Computed values

Formula	Space group	Case	measured	Theory	Remark	Result
Mg2SiO4	Fd-3m	Ir substituting for Si, 1 in 4	undoped Mg2SiO4 (forsterite, Pnma): band gap 7.8 eV	HSE06	doubtful	theoretical max. energy gap near E$_F$ 1.879 eV
Y$_2$FeAl$_4$Ga$_2$	I4/mmm, no. 139	-	-	PBEsol	-	theoretical band gap 0.00 eV